{"formula": "trigonal GeSb4Se4", "sg": "P-3m1, #164", "xc": "r²SCAN+D4", "density [g/cm³]": 5.87, "energy above competing phases [meV/atom]": 38, "states at Fermi level [per eV per atom]": 0.01}
{"formula": "tetragonal Cs4CuGaTe4", "sg": "P-42m, #111", "xc": "r²SCAN+rVV10", "volume [Å³ per atom]": 41.2}
{"formula": "tetragonal CoPd3S4", "sg": "P4_2/m, #84", "xc": "DFT (PBEsol)", "largest atomic moment [μB]": 0.87, "magnetisation [T]": 0.09, "size of the spin polarisation at Fermi level [%]": 89, "lead of parallel spins over the best other order [meV per magnetic atom]": 17}
{"formula": "AuNbSbTe4", "sg": "R3m", "xc": "r²SCAN+rVV10", "remark": "the magnetic order is undecided", "largest atomic moment [μB]": 0.55, "magnetisation [T]": 0.00, "size of the spin polarisation at Fermi level [%]": 0.00, "lead of parallel spins over the best other order [meV per magnetic atom]": -1}